At the hybrid DFT (HSE06) level, an added Si atom (bonded to 4 Si at 2.16 to 2.25 Å; 6.9 Å into the 4H-SiC from the interface) at Si on C's site (charge +1; spin moment 1 μB; 6.9 Å into the 4H-SiC from the interface) in a stack of SiO2 film on (11-20)-oriented 4H-SiC (remark: one small model of the interface) shows a ground-state intrinsic atomic orbital (IAO) charge on the silicon atom of -0.12 e. At the DFT (r2SCAN) level, a Ga atom (bonded to 5 O; 2.48 Å from the defect) at interstitial H (charge +1; as a hydroxyl; nearest metals Ga at 2.5 Å, In at 2.9 Å, In at 2.9 Å, Ga at 3.0 Å and Ga at 3.2 Å) in amorphous In-Ga-O with In:Ga = 1:2 (remark: such values missed their lab check; a learned potential made the glass; the structure isn't a minimum in HSE06) shows a ⁷¹Ga QCC (C_Q) of -17.2 MHz and a quadrupolar asymmetry parameter ηQ of 0.66. At the level of a mean-field microkinetic model on r²SCAN+rVV10//rev-vdW-DF2 (worse than guessing on published processes), thermal atomic layer deposition of Rh on Rh(211) using (MeCp)Rh(chd) followed by H2O (doses: 10 Pa for 2 s then 100 Pa for 10 s, with 5 s purges, chd: 1,3-cyclohexadiene) (remark: this model missed its lab check; every site acts as a step edge in the model; the precursor already loosens a ligand as it lands; the model has no sink for the precursor's carbon, so any that stays limits growth; the slab's lower magnetic state isn't used; self-limited growth) shows a net growth per cycle of rhodium at a deposition temperature of 300 °C of 3.0 atoms/nm² and a net growth per cycle of rhodium at a deposition temperature of 400 °C of 5.2 atoms/nm². According to r²SCAN+rVV10, the reaction Si-O-H* + SiCl4 → Si-O-SiCl3* + HCl (next cycle's ligand exchange; following O-H* + SiCl4 → O-SiCl3* + HCl and then O-SiCl3* + H2O → O-SiCl2(OH)* + HCl and then O-SiCl2(OH)* + H2O → O-SiCl(OH)2* + HCl and then O-SiCl(OH)2* + H2O → O-Si(OH)3* + HCl; the grafted Si is bonded to one O of the surface) on hydroxylated α-cristobalite SiO2(101) (single silanols, 4.9 OH/nm²) (cell area 1.63 nm²) has a TS bond length of the new H-Cl bond of 1.94 angstrom, a TS bond length of the new Si-O bond of 1.70 angstrom, a TS bond length of the new H-O bond of 1.11 angstrom, a transition-state O-H bond length, shorter of the two bonds broken of 1.02 angstrom, a transition-state O-H bond length, longer of the two bonds broken of 1.31 angstrom and a TS bond length of the scissile Si-Cl bond of 2.30 angstrom. At the harmonic transition-state theory on rev-vdW-DF2 level, the reaction Ni(iPr-dad)2* → Ni(CH3CH(CH3)NCHCHNC(CH3)CH3)(iPr-dad)* + H* on Ni/Si-terminated NiSi(111) precovered with 3.9 I per nm² (1.54 nm² cell, iPr-dad: 1,4-diisopropyl-1,4-diazabutadiene) (remark: this method missed its lab check on clean surfaces' barriers; any barrier to entering the layer is left out; may be too fast, as any rise to the separated fragments isn't counted) shows a common logarithm of the reaction probability per surface collision from the gas phase at 300 °C, layer blocking not included of -2.0. At the RPBE level, F interstitial transport along the (113) twin in C54-structured TiSi2 (cell setting with a < b < c) (remark: not checked against measurements; some host atoms leave their sites in the lowest form) shows a ΔEm ([1-10]) of 1.39 eV, an in-plane migration barrier perpendicular to [1-10] of 1.52 eV, a minimum migration barrier over directions, relative to the bulk value of 1.12 eV and a migration barrier in the easiest direction minus the bulk's, plus the segregation energy of -1.25 eV. According to harmonic transition-state theory on RPBE//rev-vdW-DF2, the reaction SiHCl3* → SiHCl2* + Cl* on Si-terminated tetragonal MoSi2(112) precovered with 4.0 PF3 per nm² (1.24 nm² cell) (remark: the layer has a lower arrangement that the search missed; the search may have missed a lower arrangement of the layer; any barrier to entering the layer is left out; only an estimate, as no saddle converged) has a common logarithm of the reaction probability per surface collision from the gas phase at 300 °C, layer blocking not included of -20.2. According to rev-vdW-DF2, the reaction OH* → H* + O* on Si-terminated HfSi(210) (axes b < c < a) (remark: not checked against measurements) has a reaction energy relative to isolated adsorbed species, without coadsorbate interactions of -0.73 eV. At the HSE06 on r²SCAN geometries level, the 108 O atoms in amorphous In-Ga oxide (In:Ga = 1:5) (defect-free, quenched sample 8) (remark: such values missed their lab check; a learned potential made the glass) shows a site-averaged absolute value of C_Q for ¹⁷O (all O sites) of 5.08 MHz, an average absolute nuclear quadrupole coupling constant (C_Q) of ¹⁷O for the 94 sites with 3-fold metal coordination of 5.39 MHz and an average absolute nuclear quadrupole coupling constant (C_Q) of ¹⁷O for the 12 sites with 4-fold metal coordination of 2.55 MHz. According to PBE0-D3(BJ)//ωB97X-D3(BJ), gaseous GeH3(hmds) (name: (bis(trimethylsilyl)amino)germane) (remark: not checked against measurements) has a vertical ionization energy of 8.28 eV and an IE_ad of 7.84 eV. At the hybrid DFT (HSE06) level, a Ru dopant on a Zn site in ZnO (μ_tot(q = +1) = 5 μB, μ_tot(q = 0) = 4 μB) (remark: such values missed their lab check) shows a lattice relaxation energy in charge state +1, starting from the relaxed structure of charge state 0 of 0.86 eV, a Huang–Rhys factor in charge state +1, starting from the geometry of charge state 0 of 25, an effective harmonic phonon energy of the q = +1 potential energy curve in the +1/0 configuration coordinate diagram of 30 meV, a lattice relaxation energy in charge state 0, starting from the relaxed structure of charge state +1 of 0.79 eV, a Huang–Rhys factor in charge state 0, starting from the geometry of charge state +1 of 24 and an effective harmonic phonon energy of the q = 0 potential energy curve in the +1/0 configuration coordinate diagram of 28 meV. At the r²SCAN+rVV10 level, the reaction SiH2(g) → SiH2* (addition to dangling bonds; the Si atom bridges the two sites) at two bonded surface atoms (bare C and bare C) on otherwise H-covered diamond(110) (1.07 nm² cell) (remark: this method missed its lab check on barriers; no saddle was found; the barrier from the intact adsorbed state is unknown) shows an E_act, measured from the start of the reaction coordinate of 0.00 eV. At the LAK on r²SCAN geometries level, an O atom (bonded to 1 In and 2 Ga; 3.85 Å from the defect) at an O vacancy (charge 0; the missing O was bonded to 2 In, 1 Ga and 1 Zn; nearest metals In at 1.9 Å, Ga at 2.2 Å, Zn at 2.4 Å, In at 2.8 Å and Ga at 3.5 Å) in amorphous InGaZnO_x (In/Ga/Zn molar ratio 2/3/1) (remark: such values missed their lab check; a learned potential made the glass) shows a ¹⁷O QCC (C_Q) of 5.03 MHz. At the hybrid DFT (HSE06) level, an O vacancy in amorphous In-Al-Zn oxide (In:Al:Zn = 3:1:2) (Fermi level at the conduction band minimum, against ½O2) (remark: a learned potential made the glass; not checked against measurements) shows a standard deviation of the formation energy over sites, charge state +2 of 0.70 eV. At the PBEsol on r²SCAN geometries level, an extra Ag atom in amorphous silicon oxycarbide with 9% C and no H (charge +1, mean over cells) (remark: not checked against measurements; the glass is a bond-switching model) shows a barrier for 10 Å migration out of its deepest site of 0.72 eV. At the hybrid DFT (HSE06) level, the Si–H complex (Si_N–H_i) in β-Si3N4 (on N bonded to 3 Si at 1.74 Å on average, magnetization 1 μB per cell at charge +1 and 0 μB per cell at charge 0) (remark: one charge is never the lowest (negative U)) shows a trap level Et − Ev (+1/0) of 1.37 eV and a trap depth Ec − Et (+1/0) of 4.40 eV. According to DFT (r2SCAN), an O atom (neighbours In at 2.01 Å (which has 5 O), In at 2.11 Å (5 O), In at 2.19 Å (5 O); 2.63 Å from the defect) at an O vacancy (charge +2; the missing O was bonded to 3 In and 1 Ga; nearest metals In at 2.3 Å, In at 2.4 Å, Ga at 2.4 Å, In at 2.5 Å and Ga at 3.7 Å) in amorphous InGaZnO_x (In/Ga/Zn molar ratio 3/2/1) (remark: such values missed their lab check; a learned potential made the glass) has a ¹⁷O QCC (C_Q) of -4.00 MHz and a quadrupolar asymmetry parameter ηQ of 0.84. According to PBEsol + harmonic transition-state theory on rescaled r²SCAN geometries and vibrations, H_i diffusion in WSi2 (I4/mmm, #139) (in the (001) plane, along the overall fastest direction, excluding tunneling) (remark: not checked against measurements) has a log₁₀ D (D in m²/s) at 100 °C of -11.5, a log₁₀ D (D in m²/s) at 400 °C of -9.1, a log₁₀ D (D in m²/s) at 800 °C of -7.9, an apparent activation energy of the diffusion coefficient at 400 °C of 0.41 eV and a log10 of the diffusion pre-exponential factor D0 (m²/s) at 400 °C of -6.0. According to DFT (r2SCAN), the W–H complex (W_Hf–H_i) in HfZrO4 (Pc, #7) (N↑ − N↓ equivalent to 2 μB at q = +1 and 1 μB at q = 0, higher-lying local minimum at q = +1) (remark: a lower electronic state was found; one vibration describes it poorly; the host also self-traps holes; such barriers missed their lab check, and real ones can be far lower) has a classical thermal barrier for hole capture from the 1D configuration-coordinate model, starting charge state 0 of 0.00 eV. According to ωB97M-V//r²SCAN+rVV10, SiH2(NEt2)2 adsorbed on a free monolayer of WS2 (adsorbed without dissociation, 0.72/nm²) (remark: not checked against measurements) has an adsorption energy E_ads (negative = exothermic) of -0.85 eV. According to DFT (r2SCAN), the recoil ejection of N from the surface of bare θ-TaN(0001), ending in Ta (T = 0 K, cell area A = 0.89 nm², outward recoil ⊥ surface, N bound to 6 substrate Ta atoms, height −1.47 Å relative to the topmost atom) (remark: not checked against measurements; r2SCAN probably overstates the slab's magnetism) has an unrelaxed removal energy of neutral N (all atoms fixed) of 9.27 eV. According to r²SCAN on HSE06 geometries, the F–F complex (F_O–F_O) in sinoite (Si2N2O) (charge -1, spin 1/2, about Cs symmetry, nucleus: F with 2 Si at 1.89 to 1.92 Å, part of the defect, 1.89 Å from the atom with the most spin) (remark: this charge is never the stable one) has a spin density integrated over the atom's Voronoi cell of 0.090 electrons. According to DFT (r2SCAN), an O atom (bonded to 3 In and 1 Ga; 2.58 Å from the defect) at interstitial H (charge -1; as a hydroxyl; nearest metals In at 2.5 Å, In at 2.6 Å, In at 2.7 Å, Ga at 2.8 Å and Ga at 3.1 Å) in amorphous In-Ga oxide (In:Ga = 2:1) (remark: such values missed their lab check; a learned potential made the glass; metals trap two of the electrons, and in HSE06 such forms are almost never as stable as charge +1; includes a lasting rearrangement of the glass) has a ¹⁷O QCC (C_Q) of -1.69 MHz and a quadrupolar asymmetry parameter ηQ of 0.88. According to rev-vdW-DF2, an ordered monolayer of the silanetriol C6H8O3Si (O-H* + R-Si(OH)3 → O-Si(OH)2R* + H2O, R = phenyl) on hexagonal 4H-SiC(0001) with one OH per top-layer Si (grafting density 4.88 molecules/nm², 2 per simulation cell) (remark: on the hexagonally stacked one of this polytype's two terraces; the silanes aren't cross-linked) has an average number of molecule–surface bonds of 1 per molecule and an average Si(molecule)–O(surface) bond distance of 1.68 angstrom. At the hybrid DFT (HSE06) level, the Nb–H complex (Nb_Zr–H_i) in monoclinic ZrO2 (charge +1, spin 1/2, about C1 symmetry, nucleus: Zr with 7 O at 2.05 to 2.26 Å, 3.54 Å from the atom with the most spin) (remark: not checked against measurements) shows a ⁹¹Zr quadrupole coupling constant CQ of -22.0 MHz and an electric field gradient asymmetry parameter of 0.29. At the HISS level, an O vacancy near the interface of SiO2 on Si(001) (model 3) (0.9 Å into the Si from interface 1, total charge 0, reaction: Si-Si + H2O → Si-OH + H-Si) (remark: one path at one site in one model; the bonds that change differ from those named; not checked against measurements) shows an ETS − E(site⁰) − E(H2O, gas) of 0.40 eV and a FS energy referenced to the separated reactants, neutral site and gas-phase H2O of -1.21 eV. At the r²SCAN+rVV10 level, the short-circuited Ru/wz-AlN/Ru heterostructure with all layers (0001)-oriented (8 cation planes thick, hcp Ru strained to fit the film, abrupt single-domain model, with 1/3 H added for each outermost cation at its top interface) (remark: not checked against measurements; sensitive to the k-mesh) shows a difference in electron barrier height averaged over both contacts (upward minus downward polarisation) of -0.10 eV. At the HSE06 ΔSCF on r²SCAN geometries level, the Be–P complex (Be_In–P_In) in InP (charge -1, atom: P with 3 In at 2.49 to 2.51 Å and 1 P at 2.85 Å, 2.9 Å from the defect) (remark: such values missed their lab check, which had only other elements; one k-point can split like atoms by about 0.3 eV) shows a ΔBE(P 2p) vs. defect-free bulk of -1.06 eV. According to r²SCAN on HSE06 geometries, an Au dopant on a Ga site in InGaZnO4 (P2/m, #10) (Ga and Zn ordered in rows, charge -1, spin 1/2, about Cs symmetry, nucleus: Zn with 5 O at 1.99 to 2.12 Å, 3.13 Å from the atom with the most spin, mean of 2 alike) (remark: the isotropic part lacks core polarization) has an isotropic part of the zinc-67 hyperfine coupling of -4.74 MHz and a Zn-67 anisotropic HFCC A_dip (A∥ = A_iso + 2A_dip) of 0.08 MHz. According to DFT-PBEsol, ZrO2 with the monoclinic P21/c structure, K acceptors on 6.25% of the cation sublattice, O-site vacancies (4.69%) providing charge compensation (σ = 0, single SQS configuration, Zr30K2O61) (remark: not checked against measurements; a more distorted form of the stress-free polar phase is lower) has an energy above the polar orthorhombic phase (Pca2_1) of -35.2 meV per formula unit. At the r²SCAN on HSE06 geometries level, Lu on Hf's site next to Ti on Hf's site in monoclinic HfO2 (P21/c) (charge +1, spin 1, about C1 symmetry, nucleus: Hf with 7 O at 2.03 to 2.21 Å, 4.46 Å from the atom with the most spin) shows a spin density integrated over the atom's Voronoi cell of -0.015 electrons. According to r²SCAN+rVV10 on r²SCAN geometries, Rh_i in amorphous Hf2Si2O5N2 (charge state +3, EF at midgap, averaged over the lowest-energy site of each cell) (remark: not checked against measurements; a learned potential made the glass; charge or spin leaves the guest in some cells) has an insertion energy relative to bulk Rh of 3.61 eV and a dissolution energy with respect to a free Rh atom of -2.18 eV.